According to r²SCAN, a Zn atom (bonded to 4 O and 1 H; to 4 O without the defect; 1.84 Å from the defect) at interstitial H (charge -1; as H on metal; nearest metals Ga at 1.6 Å, Zn at 1.8 Å, Zn at 2.5 Å, Ga at 2.6 Å and Zn at 2.7 Å) in InGaZnO₄ (amorphous, quench rate = 3 K/ps) (remark: such values missed their lab check; a learned potential made the glass; usually not the lowest form at this charge) has a ⁶⁷Zn C_Q of 15.2 MHz and an electric field gradient asymmetry parameter of 0.74.